Q: What does r²SCAN give for a Li-for-In substitution in bixbyite indium oxide [Ia-3, no. 206] (charge 0, on the In site with 6 O at 2.13 to 2.23 Å) (remark: such values missed their lab check, which had only other elements)?
A: The initial-state In 3d BE shift vs. the perfect crystal (avg. of 4 atoms, 3.2 Å from defect center) is -0.26 eV, the initial-state In 3d BE shift vs. the perfect crystal (avg. of 2 atoms, 3.4 Å from defect center) is 0.17 eV and the initial-state In 3d core-level binding energy shift relative to the pristine crystal for an atom 3.9 Å from the defect center is -0.19 eV.

Task: estimate the r²SCAN result for an indium–oxygen divacancy in IGZO [P2/m, no. 10] (Ga and Zn ordered in rows, charge -1, on the O site with 1 Zn at 1.98 Å and 3 In at 2.15 to 2.17 Å and the In site with 6 O at 2.15 to 2.21 Å) (remark: such values missed their lab check, which had only other elements).
Answer: initial-state In 3d BE shift vs. the perfect crystal (avg. of 2 atoms, 2.7 Å from defect center) 0.15 eV, initial-state Zn 2p core-level binding energy shift relative to the pristine crystal for an atom 2.9 Å from the defect center 0.48 eV, initial-state In 3d BE shift vs. the perfect crystal (avg. of 2 atoms, 3.4 Å from defect center) -0.59 eV and initial-state In 3d BE shift vs. the perfect crystal (avg. of 2 atoms, 4.1 Å from defect center) -0.82 eV